According to PBEsol, the band of the rock of NH2 bonded to two Mo (one mode per cell) at the reacting site before the step NH2* → NH* + H* (earlier: NH2 is adsorbed alone) on pristine Mo(110) slab (A_cell = 1.1 nm²) (remark: such values missed their lab check in r2SCAN+rVV10) has a harmonic frequency ω of 589 1/cm.

According to PBEsol, the band of the N-H stretch of NH bonded to Hf and Si (one mode per cell) at the reacting site after the step N-H* + HfCl4 → N-HfCl3* + HCl on amorphous Si3N4 at surface coverages of 4.3 nm⁻² for NH2 and 4.3 nm⁻² for NH (A_cell = 1.2 nm²) (remark: such values missed their lab check in r2SCAN+rVV10; one small patch, and a learned potential made the glass; the product may have lower forms) has a harmonic frequency ω of 3456 1/cm.